Computed values

With r²SCAN+rVV10, we obtain for C4H7N8NaO3 in P-1 a bulk modulus B of 27 GPa.
With r²SCAN, we obtain for Mg5AgIn2 in Imm2 an average Bader charge of Mg of 1.31 e, an average Bader charge of Ag of -2.32 e and an average Bader charge of In of -2.11 e.